Formula & Space group & System & Functional & Share of the density of states projected onto magnetic ions at the poorer gap edge in dynamical mean-field theory (0 if there is no gap or a wide band sets it) [%] \\
\hline
cubic Rh2FeGa & No. 225 & double counting: fixed, kelvin: 600 & PBEsol+DMFT at 600 K with a fixed double counting & 0.0 \\